Calculated properties

When NbO5Ta (C2/m, no. 12) is calculated with r2SCAN, the minimum distance from Ta to its nearest neighbors is 1.918 Å and the distance from tantalum to the furthest atom in its first coordination sphere is 2.169 Å.